First-principles data

- GaN, complex formed by an aluminum atom occupying a gallium lattice site and a manganese atom occupying a gallium lattice site (AlGa–MnGa), charge +1, spin 3/2, about C1 symmetry, nucleus: Ga with 4 N at 1.93 to 2.00 Å, 3.22 Å from the atom with the most spin: hybrid DFT (HSE06) (remark: the isotropic part lacks core polarization) Fermi contact term for ⁶⁹Ga 27.7 MHz, dipolar hyperfine coupling T(⁶⁹Ga) (A∥ = A_iso + 2T) 1.65 MHz